Compound	System	Functional	Remark	Common logarithm of the uptake-rate ratio Cu(111)/fluorinated HfO₂ at 150 °C
bare Cu(111) versus amorphous HfO2 with 6.7 F per nm²	initial uptake of (cyclopentadienyl)tris(dimethylamido)hafnium with no inhibitor, precursor at 10 Pa	transition-state theory on rev-vdW-DF2//r2SCAN+rVV10 (no better than guessing on published processes)	this method missed its lab check on sticking probabilities; first steps on ideal surfaces, not a film's selectivity; one patch of a glass that a learned potential made; the slab has a lower form; this approach missed its lab check on selectivity; uptake on Cu(111) may be too high; uptake on fluorinated HfO2 may be too high	-1.5